Computed values

1. indium(III) telluride (I4_1md, No. 109), zinc atom occupying an indium lattice site: r²SCAN+rVV10 with HSE06 band edges (remark: further charges may be stable) unpaired electrons (charge 0) 1, unpaired electrons (charge -1) 0.00
2. RuSi0.5Sc0.5 (Pm-3m, No. 221), random solid solution: r²SCAN volume 14.2 Å³ per atom